DFT results

| Formula | Space group | Functional | Mean distance from Re to its 12 nearest neighbours [Å] |
|---|---|---|---|
| Au₁₀MoRe | Imm2 | r2SCAN meta-GGA | 2.868 |